compound, space group, functional, remark, result, experiment
C24H24MnN6O4, P-1, r2SCAN+rVV10 shifted to the HSE06 gap, -, refractive index in the long-wavelength limit 1.74; electronic dielectric constant 3.04; refractive index at 589 nm 1.78; long-wavelength Δn 0.232; birefringence (λ = 589 nm) 0.251; Abbe coefficient 27, -
K3NaSe2O6, P-3m1, r2SCAN shifted to the HSE06 gap, -, refractive index in the long-wavelength limit 1.65; electronic dielectric constant 2.74; refractive index at 589 nm 1.68; long-wavelength Δn 0.105; birefringence (λ = 589 nm) 0.113; Abbe coefficient 40, -
ZnSe, R3m, r2SCAN shifted to the HSE06 gap, -, refractive index in the long-wavelength limit 2.45; electronic dielectric constant 6.02; refractive index at 589 nm 2.62; long-wavelength Δn 0.009; birefringence (λ = 589 nm) 0.008; direct optical absorption onset E_onset at 1 μm⁻¹ 2.48 eV, "ZnSe (F-43m): refractive index = 2.42 (infrared); ZnSe (zincblende, F-43m): electronic permittivity = 6.1"
RbNaNpF6, P-31c, r2SCAN shifted to the HSE06 gap, -, refractive index in the long-wavelength limit 1.40; electronic dielectric constant 1.96; refractive index at 589 nm 1.41; long-wavelength Δn 0.017; birefringence (λ = 589 nm) 0.018; Abbe coefficient 79, -
NpCsPo2, P6_3/mmc, r2SCAN+rVV10 shifted to the HSE06 gap, -, refractive index in the long-wavelength limit 2.62; electronic dielectric constant 6.84; refractive index at 589 nm 3.10; long-wavelength Δn 0.247; birefringence (λ = 589 nm) 0.470; direct optical absorption onset E_onset at 1 μm⁻¹ 1.88 eV, -
WMnSr2O6, C2/m, r2SCAN+U shifted to the HSE06 gap, -, refractive index in the long-wavelength limit 2.11; electronic dielectric constant 4.46; refractive index at 589 nm 2.19; long-wavelength Δn 0.018; birefringence (λ = 589 nm) 0.023; Abbe coefficient 17, -
C-type Ho2O3, -, r2SCAN shifted to the HSE06 gap, 4f levels left out, refractive index in the long-wavelength limit 1.89; electronic dielectric constant 3.59; refractive index at 589 nm 1.92; Abbe coefficient 46; direct optical absorption onset E_onset at 1 μm⁻¹ 5.55 eV; theoretical onset–gap separation (E_onset − E_gap) 0.02 eV, "refractive index = 1.963 (C, at 589 nm); Ho2O3 (Ia-3): electronic permittivity = 3.56 (optical region, evaporated thin film)"
Pd2ZrMgSb2, I-42d, r2SCAN shifted to the HSE06 gap, -, refractive index in the long-wavelength limit 4.28; electronic dielectric constant 18.3; refractive index at 589 nm 4.46; long-wavelength Δn 0.001; birefringence (λ = 589 nm) 0.174; direct optical absorption onset E_onset at 1 μm⁻¹ 0.99 eV, -
Sr2AuP, R-3m, r2SCAN+rVV10 shifted to the HSE06 gap, -, refractive index in the long-wavelength limit 3.06; electronic dielectric constant 9.39; refractive index at 589 nm 3.54; long-wavelength Δn 0.441; birefringence (λ = 589 nm) 0.189; direct optical absorption onset E_onset at 1 μm⁻¹ 1.05 eV, -
CrAgF4, P2_1/c, r2SCAN+U shifted to the HSE06 gap, -, refractive index in the long-wavelength limit 1.66; electronic dielectric constant 2.76; refractive index at 589 nm 1.68; long-wavelength Δn 0.065; birefringence (λ = 589 nm) 0.072; Abbe coefficient 39, -
RbCd2GaO4, I-42m, r2SCAN shifted to the HSE06 gap, -, refractive index in the long-wavelength limit 1.96; electronic dielectric constant 3.83; refractive index at 589 nm 2.07; long-wavelength Δn 0.075; birefringence (λ = 589 nm) 0.051; direct optical absorption onset E_onset at 1 μm⁻¹ 2.44 eV, -
C14H6K2O18Tb2, P-1, r2SCAN+rVV10 shifted to the HSE06 gap, -, refractive index in the long-wavelength limit 1.70; electronic dielectric constant 2.89; refractive index at 589 nm 1.73; long-wavelength Δn 0.193; birefringence (λ = 589 nm) 0.211; Abbe coefficient 32, -
TiAgO3, P-1, r2SCAN shifted to the HSE06 gap, -, refractive index in the long-wavelength limit 2.95; electronic dielectric constant 8.69; refractive index at 589 nm 2.52; long-wavelength Δn 0.954; birefringence (λ = 589 nm) 0.890; direct optical absorption onset E_onset at 1 μm⁻¹ 1.30 eV, -
Ba2V4Te3O18, C2/c, r2SCAN shifted to the HSE06 gap, -, refractive index in the long-wavelength limit 2.05; electronic dielectric constant 4.22; refractive index at 589 nm 2.12; long-wavelength Δn 0.102; birefringence (λ = 589 nm) 0.118; Abbe coefficient 22, -
Li4Ca3Si2N6, C2/m, r2SCAN shifted to the HSE06 gap, -, refractive index in the long-wavelength limit 2.09; electronic dielectric constant 4.38; refractive index at 589 nm 2.16; long-wavelength Δn 0.050; birefringence (λ = 589 nm) 0.072; Abbe coefficient 24, -
C14H13BrO4, P-1, r2SCAN+rVV10 shifted to the HSE06 gap, -, refractive index in the long-wavelength limit 1.78; electronic dielectric constant 3.17; refractive index at 589 nm 1.84; long-wavelength Δn 0.409; birefringence (λ = 589 nm) 0.500; Abbe coefficient 17, -